DFT-LDA predicts that As4 Bi3 Pt4 Sb1 (#146) has a calculated electronic band gap of 0.00 eV.

DD-r2SCANH gives Ca1 P1 S1 Y1 (#160) a calculated electronic band gap of 1.54 eV.

r2SCAN meta-GGA gives Ag2 La3 Zn1(110) surface (#123) (5.3 Å thin film) a calculated electronic band gap of 0.00 eV.

HSE06 hybrid DFT gives Mg6IrPd2 (P-3m1) a calculated electronic band gap of 0.00 eV.

HSE06 hybrid DFT predicts that Bi2 La6 Zn1(10-10) surface (#189) (22.4 Å thin film) has a calculated electronic band gap of 0.00 eV.

HISS predicts that Si4 Sr5(010) surface (#12) (7.2 Å thin film) has a calculated electronic band gap of 0.00 eV.

rev-vdW-DF2 predicts that the (110) surface of Y4AuAl3 (P4/mmm) (12.6 Å film) has a calculated electronic band gap of 0.00 eV.

HSE12 gives Hf1 S8 Sn2 Zr1 (#119) a calculated electronic band gap of 2.22 eV.